When a Ge vacancy with added 3 H near the interface of pseudomorphic Si0.5Ge0.5 on Si(001) (3.5 Å into the Si0.5Ge0.5 from interface 1) is calculated with HSE06 hybrid DFT (remark: one site in one model; not checked against measurements), the binding energy (positive if bound) relative to 3 separate atoms of interstitial H 8.1 Å into the Si0.5Ge0.5 (Fermi level at mid-gap of Si0.5Ge0.5) is 5.85 eV and the binding energy (positive if bound) relative to 3 separate atoms of interstitial H 8.1 Å into the Si0.5Ge0.5 (Fermi level at the CBM of Si0.5Ge0.5) is 4.43 eV.